Calculated properties

DFT-r2SCAN gives a neutral missing Ta atom (VTa) in Ta2Nb5 (space group C2/m, No. 12) (calculated in a cell of 28 atoms) (remark: doubtful: the result may have an error that comes from the set-up or the analysis) an average displacement of first-nearest-neighbor atoms away from the defect site of -0.031 Å.

DFT-r2SCAN predicts that a neutral missing Au atom (VAu) in RhNiAuIn (space group F-43m, No. 216) (calculated in a cell of 32 atoms) has an average displacement of first-nearest-neighbor atoms away from the defect site of -0.033 Å and a maximum host-atom displacement Δr_max of 0.073 Å.

DFT-r2SCAN gives a neutral missing N atom (VN) (next to 3 Hf and 3 Ti) in Hf6TiC5N2 (space group Cm, No. 8) (calculated in a cell of 42 atoms) an average displacement of first-nearest-neighbor atoms away from the defect site of 0.117 Å and a maximum host-atom displacement Δr_max of 0.170 Å.

rVV10 predicts that a neutral missing S atom (Va_S) (next to 2 Nb and 1 V) in NbWV2S8 (space group Pmm2, No. 25) (calculated in a cell of 24 atoms) has an average displacement of first-nearest-neighbor atoms away from the defect site of 0.163 Å and a maximum host-atom displacement Δr_max of 0.445 Å.

DFT-r2SCAN gives a neutral In vacancy in Sc4Ir2In (space group R-3m) (49-atom cell) an average displacement of first-nearest-neighbor atoms away from the defect site of -0.073 Å and a maximum host-atom displacement Δr_max of 0.362 Å.

DFT-r2SCAN gives a neutral missing Rb atom (VRb) (16-fold site) in Rb5Hg19 (space group I4/m, No. 87) (calculated in a cell of 24 atoms) an average displacement of first-nearest-neighbor atoms away from the defect site of -0.041 Å and a maximum host-atom displacement Δr_max of 0.129 Å.

DFT-HSE06 predicts that a neutral missing Al atom (VAl) (site 4 of 4) in Sc2GaAl5N8 (space group Cm, No. 8) (calculated in a cell of 64 atoms) has an average displacement of first-nearest-neighbor atoms away from the defect site of 0.282 Å and a maximum host-atom displacement Δr_max of 0.382 Å.

DFT-r2SCAN gives a neutral Nb-on-Au antisite in NbAu2 (space group I4/mmm) (27-atom cell) an average displacement of first-nearest-neighbor atoms away from the defect site of -0.015 Å and a maximum host-atom displacement Δr_max of 0.058 Å.

DFT-r2SCAN gives neutral antisite Cu on the Pd sublattice (CuPd) (next to 6 Cu and 6 Pd) in Pd5Cu4 (space group I4/mmm, No. 139) (calculated in a cell of 27 atoms) an average displacement of first-nearest-neighbor atoms away from the defect site of -0.026 Å and a maximum host-atom displacement Δr_max of 0.093 Å.

DFT-HSE06 predicts that neutral antisite N on the P sublattice (NP) in Al5NP4 (space group I-4, No. 82) (calculated in a cell of 30 atoms) has an average displacement of first-nearest-neighbor atoms away from the defect site of -0.337 Å and a maximum host-atom displacement Δr_max of 0.355 Å.

DFT-r2SCAN predicts that a neutral Ta-on-Ag antisite (next to 6 Ag, 2 Al and 4 Ti) in Ti2TaAg3Al6 (space group I4mm) (48-atom cell) has an average displacement of first-nearest-neighbor atoms away from the defect site of 0.004 Å and a maximum host-atom displacement Δr_max of 0.058 Å.

DFT-r2SCAN predicts that a neutral missing P atom (VP) (site 1 of 3) in La2Ir3NiP4 (space group P-4m2, No. 115) (calculated in a cell of 40 atoms) has an average displacement of first-nearest-neighbor atoms away from the defect site of 0.028 Å and a maximum host-atom displacement Δr_max of 0.193 Å.

r2SCAN+rVV10 predicts that a neutral missing W atom (VW) (site 1 of 2) in W2TiMoTe8 (space group Pmm2, No. 25) (calculated in a cell of 24 atoms) has an average displacement of first-nearest-neighbor atoms away from the defect site of -0.046 Å and a maximum host-atom displacement Δr_max of 0.125 Å.

DFT-r2SCAN predicts that a neutral Y vacancy (7-fold site) in Y3NbO7 (space group C2221) (44-atom cell) has an average displacement of first-nearest-neighbor atoms away from the defect site of 0.221 Å and a maximum host-atom displacement Δr_max of 0.506 Å.

DFT-r2SCAN predicts that a neutral Nb vacancy (site 3 of 3) in TiNb5Mo6 (space group Immm) (24-atom cell) has an average displacement of first-nearest-neighbor atoms away from the defect site of -0.057 Å and a maximum host-atom displacement Δr_max of 0.081 Å.

DFT-r2SCAN predicts that neutral antisite Ta on the W sublattice (TaW) in Ta5W2 (space group R-3m, No. 166) (calculated in a cell of 28 atoms) has an average displacement of first-nearest-neighbor atoms away from the defect site of 0.035 Å and a maximum host-atom displacement Δr_max of 0.059 Å.

DFT-r2SCAN predicts that a neutral missing Mg atom (VMg) (site 2 of 3) in Mg5ZnO6 (space group P-3m1, No. 164) (calculated in a cell of 48 atoms) has an average displacement of first-nearest-neighbor atoms away from the defect site of 0.110 Å and a maximum host-atom displacement Δr_max of 0.110 Å.

DFT-r2SCAN gives neutral antisite Au on the Cu sublattice (AuCu) in AuCu4 (space group C2/m, No. 12) (calculated in a cell of 30 atoms) an average displacement of first-nearest-neighbor atoms away from the defect site of 0.054 Å and a maximum host-atom displacement Δr_max of 0.097 Å.

r2SCAN+D3(BJ) predicts that a neutral missing Ca atom (VCa) in portlandite (CaH2O2) (calculated in a cell of 45 atoms) has an average displacement of first-nearest-neighbor atoms away from the defect site of 0.359 Å and a maximum host-atom displacement Δr_max of 0.359 Å.

DFT-HSE06 predicts that neutral antisite Ga on the In sublattice (GaIn) in CdInGaSe2Te2 (space group C2, No. 5) (calculated in a cell of 35 atoms) has an average displacement of first-nearest-neighbor atoms away from the defect site of -0.158 Å and a maximum host-atom displacement Δr_max of 0.167 Å.

DFT-r2SCAN gives a neutral missing Ir atom (VIr) in Hf5IrGa2 (space group Fmmm, No. 69) (calculated in a cell of 32 atoms) an average displacement of first-nearest-neighbor atoms away from the defect site of 0.135 Å and a maximum host-atom displacement Δr_max of 0.229 Å.

DFT-r2SCAN predicts that a neutral Sr-on-Al antisite (site 1 of 3) in SrZn2Al6 (space group P4/mmm) (36-atom cell) has an average displacement of first-nearest-neighbor atoms away from the defect site of 0.170 Å and a maximum host-atom displacement Δr_max of 0.201 Å.

DFT-r2SCAN predicts that a neutral missing Ga atom (VGa) in Nb4NiGa (space group P4/mcc, No. 124) (calculated in a cell of 24 atoms) has an average displacement of first-nearest-neighbor atoms away from the defect site of -0.032 Å and a maximum host-atom displacement Δr_max of 0.083 Å.

DFT-r2SCAN predicts that neutral antisite Zn on the Sc sublattice (ZnSc) (next to 3 Sc, 1 Y and 12 Zn) in YSc3Zn8 (space group P3m1, No. 156) (calculated in a cell of 36 atoms) has an average displacement of first-nearest-neighbor atoms away from the defect site of -0.010 Å and a maximum host-atom displacement Δr_max of 0.177 Å.

DFT-r2SCAN gives a neutral Ti vacancy (site 1 of 3) in Ti5Ta2Nb (space group Fmm2) (32-atom cell) an average displacement of first-nearest-neighbor atoms away from the defect site of -0.066 Å and a maximum host-atom displacement Δr_max of 0.196 Å.

DFT-r2SCAN predicts that neutral antisite Mo on the Ti sublattice (MoTi) (site 4 of 4) in Ti5Mo3 (space group Pmm2, No. 25) (calculated in a cell of 32 atoms) has an average displacement of first-nearest-neighbor atoms away from the defect site of -0.022 Å and a maximum host-atom displacement Δr_max of 0.126 Å.

DFT-r2SCAN predicts that neutral antisite Sb on the Ag sublattice (SbAg) in AgIn3Sb2Te2 (space group P-4m2, No. 115) (calculated in a cell of 32 atoms) has an average displacement of first-nearest-neighbor atoms away from the defect site of 0.190 Å and a maximum host-atom displacement Δr_max of 0.416 Å.

DFT-PBEsol predicts that a neutral O vacancy (site 1 of 2) in Sr2AlNbO6 (space group I4/m) (40-atom cell) has an average displacement of first-nearest-neighbor atoms away from the defect site of -0.001 Å and a maximum host-atom displacement Δr_max of 0.057 Å.

DFT-r2SCAN predicts that a neutral W vacancy (site 2 of 2) in TiNbW2N4 (space group Pmm2) (32-atom cell) has an average displacement of first-nearest-neighbor atoms away from the defect site of 0.087 Å and a maximum host-atom displacement Δr_max of 0.110 Å.

DFT-r2SCAN predicts that a neutral missing Cu atom (VCu) in HfTiNi2Cu2Ga2 (space group P-4m2, No. 115) (calculated in a cell of 32 atoms) (remark: doubtful: the result may have an error that comes from the set-up or the analysis) has an average displacement of first-nearest-neighbor atoms away from the defect site of -0.043 Å.

rVV10 predicts that a neutral missing Se atom (Va_Se) (site 4 of 4) in Mo3VSe8 (space group Imm2, No. 44) (calculated in a cell of 24 atoms) has an average displacement of first-nearest-neighbor atoms away from the defect site of 0.030 Å and a maximum host-atom displacement Δr_max of 0.116 Å.

DFT-r2SCAN gives neutral antisite Al on the Y sublattice (AlY) in YCu3Al2 (space group Cmcm, No. 63) (calculated in a cell of 24 atoms) an average displacement of first-nearest-neighbor atoms away from the defect site of -0.183 Å and a maximum host-atom displacement Δr_max of 1.341 Å.